Computed values

[DFT (PBEsol)] (La, N) co-substituted perovskite BaTiO3 (1 La on Ba sites and 1 N on O sites per 8 formula units), lowest-energy configuration found, zero stress, space group Cm, pseudocubic axes with a ≤ b ≤ c (remark: not checked against measurements; includes local shifts around the defects): mean Ti polar displacement ⟨ua⟩ = 0.066 Å, mean Ti polar displacement along the b axis = 0.066 Å, mean Ti polar displacement along the c axis = 0.124 Å
[DFT (PBEsol)] defective BaTiO3 in the perovskite structure with 1 O vacancy and 2 Ba-site Na per 8 f.u., configuration: lowest-energy found, stress: none, space group: Pm, axes: pseudocubic (a ≤ b ≤ c) (remark: not checked against measurements; includes local shifts around the defects): mean Ti polar displacement ⟨ua⟩ = 0.000 Å, mean Ti polar displacement along the b axis = 0.072 Å, mean Ti polar displacement along the c axis = 0.160 Å
[DFT (PBEsol)] perovskite SrTiO3 with 1 Nd for Sr and 1 Al for Ti in 8 formula units, one quasi-random cell, stress-free, space group P1, pseudocubic axes a ≤ b ≤ c (remark: not checked against measurements; omits the quantum motion that keeps real SrTiO3 non-polar; includes local shifts around the defects): mean Ti polar displacement ⟨ua⟩ = 0.005 Å, mean Ti polar displacement along the b axis = 0.026 Å, mean Ti polar displacement along the c axis = 0.026 Å